Calculated properties

PBEsol+D3 predicts that ordered Sn0.5Si0.5SSe (P1) (remark: doubtful: it includes the strain energy of another functional's geometry) has a ΔE_mix vs. P1 SiSSe and P1 SnSSe of -13.56 meV per atom.